Computed values

vdW-DF2 gives the (100) surface of Fe2PtNi in I-4m2 (7.3 Å film) a density of states within about 0.2 eV of the Fermi energy of 0.903 states/eV per atom, a spin polarisation in the vicinity of the Fermi level of -63.73 % and a maximum atom-resolved spin moment of 3.034 μB. PBEsol predicts that the La₂NiGa₁₀(101) surface in I4/mmm, No. 139 (8.5 Å thick film) has a density of states within about 0.2 eV of the Fermi energy of 0.403 states/eV per atom. PBEsol gives the (010) surface of ZrTiSi4 in P-1 (5.0 Å film) a density of states within about 0.2 eV of the Fermi energy of 0.460 states/eV per atom. HSE06 gives the Sc₂BiSe(10-10) surface in R-3m, No. 166 (4.6 Å thick film) a density of states within about 0.2 eV of the Fermi energy of 0.286 states/eV per atom. PBEsol predicts that the (11-20) surface of MnFe3Co3 in R3m (6.1 Å film) (remark: doubtful) has a density of states within about 0.2 eV of the Fermi energy of 1.199 states/eV per atom, a spin polarisation in the vicinity of the Fermi level of -40.60 % and a maximum atom-resolved spin moment of 3.115 μB. LDA predicts that Ga₃N₂P in Imm2, No. 44 has a density of states within about 0.2 eV of the Fermi energy of 0.016 states/eV per atom. HSE06 predicts that the Nb₅Ir₄Pd(110) surface in P4/mmm, No. 123 (6.0 Å thick film) has a density of states within about 0.2 eV of the Fermi energy of 0.656 states/eV per atom. HSEsol gives the (111) surface of IrPt3 in Pm-3m (13.5 Å film) (remark: doubtful) a density of states within about 0.2 eV of the Fermi energy of 1.136 states/eV per atom. HSE06 predicts that Rh₃Sn₄ in R-3m, No. 166 has a density of states within about 0.2 eV of the Fermi energy of 0.343 states/eV per atom. r2SCAN gives the TiV₂NiSi₂(11-20) surface in R-3m, No. 166 (5.5 Å thick film) (remark: doubtful) a density of states within about 0.2 eV of the Fermi energy of 0.792 states/eV per atom, a spin polarisation in the vicinity of the Fermi level of 9.83 % and a maximum atom-resolved spin moment of 2.426 μB. TASK gives the Mg₄IrCu₂(0001) surface in R-3m, No. 166 (14.1 Å thick film) a density of states within about 0.2 eV of the Fermi energy of 0.496 states/eV per atom. PBEsol predicts that WCr in P4/nmm has a density of states within about 0.2 eV of the Fermi energy of 0.641 states/eV per atom and an average electron speed at the Fermi level of 3.896 10⁵ m/s. r2SCAN predicts that a (10-11) film of Ta5Nb2Ni6 (about 8 Å thick (on the ordered crystal's own axes), with V for the outermost Nb) has a density of states within about 0.2 eV of the Fermi energy of 1.137 states/eV per atom. PBEsol gives the CaPtP(11-20) surface in P-6m2, No. 187 (10.0 Å thick film) (remark: doubtful) a density of states within about 0.2 eV of the Fermi energy of 0.365 states/eV per atom. LDA predicts that the BaAgGa₃(100) surface in I4mm, No. 107 (9.0 Å thick film) (remark: doubtful) has a density of states within about 0.2 eV of the Fermi energy of 0.645 states/eV per atom. rMS-RPBEl gives the CoPdNi₂(100) surface in I-4m2, No. 119 (7.1 Å thick film) a density of states within about 0.2 eV of the Fermi energy of 0.976 states/eV per atom, a spin polarisation in the vicinity of the Fermi level of -70.74 % and a maximum atom-resolved spin moment of 2.110 μB. r2SCAN gives the (010) surface of Ca2LaIr in Pnma (9.6 Å film) a density of states within about 0.2 eV of the Fermi energy of 0.897 states/eV per atom. PBEsol gives the Ti₄RhAg(110) surface in P4/mmm, No. 123 (6.4 Å thick film) a density of states within about 0.2 eV of the Fermi energy of 1.660 states/eV per atom. r2SCAN-L gives Cu₃Al₂ in R-3m, No. 166 a density of states within about 0.2 eV of the Fermi energy of 0.260 states/eV per atom. r2SCAN+D3(BJ) gives SrCaAg in C2/m, No. 12 a density of states within about 0.2 eV of the Fermi energy of 0.708 states/eV per atom. N12 predicts that the CaRuCuSi₂(100) surface in I-4m2, No. 119 (8.0 Å thick film) has a density of states within about 0.2 eV of the Fermi energy of 0.628 states/eV per atom. HSE06 gives the Pt₈Te(001) surface in I4/mmm, No. 139 (5.9 Å thick film) a density of states within about 0.2 eV of the Fermi energy of 0.647 states/eV per atom. HISS gives the ScCoC₂(100) surface in P4/nmm, No. 129 (15.0 Å thick film) a density of states within about 0.2 eV of the Fermi energy of 0.113 states/eV per atom. HSE06+D3(BJ) predicts that a 2D slab of PtTe₂ in P6₃mc, No. 186 (3-layer slab) has a density of states within about 0.2 eV of the Fermi energy of 0.184 states/eV per atom.